Formula, Space group, Method, Result
Zr3NiRhAuZn3, P-6, r2SCAN, mean Bader basin volume (Zr) 14.3 Å³; mean Bader basin volume (Ni) 18.0 Å³; mean Bader basin volume (Rh) 22.2 Å³; mean Bader basin volume (Au) 22.6 Å³; mean Bader basin volume (Zn) 15.1 Å³
Y2Ni4InSi3, P-4m2, r2SCAN, mean Bader basin volume (Y) 14.7 Å³; mean Bader basin volume (Ni) 15.2 Å³; mean Bader basin volume (In) 17.8 Å³; mean Bader basin volume (Si) 16.4 Å³
La4CoRu3Si4, P-4m2, r2SCAN, mean Bader basin volume (La) 26.0 Å³; mean Bader basin volume (Co) 14.0 Å³; mean Bader basin volume (Ru) 18.6 Å³; mean Bader basin volume (Si) 20.1 Å³
YAu2Al4Si, P4/nmm, r2SCAN, mean Bader basin volume (Y) 16.2 Å³; mean Bader basin volume (Au) 35.8 Å³; mean Bader basin volume (Al) 7.8 Å³; mean Bader basin volume (Si) 28.2 Å³
Ba3Sn4P6, P21/m, r2SCAN+rVV10, mean Bader basin volume (Ba) 28.4 Å³; mean Bader basin volume (Sn) 23.6 Å³; mean Bader basin volume (P) 32.5 Å³
Rb3Ca2Cl2F5, I4/mmm, r2SCAN, mean Bader basin volume (Rb) 26.2 Å³; mean Bader basin volume (Ca) 11.7 Å³; mean Bader basin volume (Cl) 35.3 Å³; mean Bader basin volume (F) 17.1 Å³
ordered LiAgAuIn0.5Al0.5, P-4m2, r2SCAN, mean Bader basin volume (Li) 3.4 Å³; mean Bader basin volume (Ag) 21.2 Å³; mean Bader basin volume (Au) 27.3 Å³; mean Bader basin volume (In) 19.5 Å³; mean Bader basin volume (Al) 8.2 Å³
ScRuIrGa, Pmmm, r2SCAN, mean Bader basin volume (Sc) 9.0 Å³; mean Bader basin volume (Ru) 18.0 Å³; mean Bader basin volume (Ir) 20.4 Å³; mean Bader basin volume (Ga) 11.9 Å³
Sr3Ca2Al5Sn, P-6m2, r2SCAN, mean Bader basin volume (Sr) 20.9 Å³; mean Bader basin volume (Ca) 18.4 Å³; mean Bader basin volume (Al) 28.7 Å³; mean Bader basin volume (Sn) 61.4 Å³
Cs2MgH4, I4/mmm, r2SCAN, mean Bader basin volume (Cs) 37.0 Å³; mean Bader basin volume (Mg) 6.5 Å³; mean Bader basin volume (H) 14.1 Å³
Sc8Ag2Al, C2/m, r2SCAN, mean Bader basin volume (Sc) 17.3 Å³; mean Bader basin volume (Ag) 33.0 Å³; mean Bader basin volume (Al) 37.8 Å³
LaPd5Sb2, Immm, r2SCAN, mean Bader basin volume (La) 22.7 Å³; mean Bader basin volume (Pd) 19.1 Å³; mean Bader basin volume (Sb) 21.0 Å³
NiIrPt, P4/nmm, r2SCAN, mean Bader basin volume (Ni) 9.6 Å³; mean Bader basin volume (Ir) 14.9 Å³; mean Bader basin volume (Pt) 15.8 Å³
TiPtAl, P-62c, r2SCAN, mean Bader basin volume (Ti) 10.2 Å³; mean Bader basin volume (Pt) 30.0 Å³; mean Bader basin volume (Al) 7.3 Å³
Li3Ce2PaS6, C2/m, r2SCAN, mean Bader basin volume (Li) 4.1 Å³; mean Bader basin volume (Ce) 20.6 Å³; mean Bader basin volume (Pa) 20.5 Å³; mean Bader basin volume (S) 31.9 Å³
Zn5Ga2, Ibam, r2SCAN, mean Bader basin volume (Zn) 15.3 Å³; mean Bader basin volume (Ga) 17.4 Å³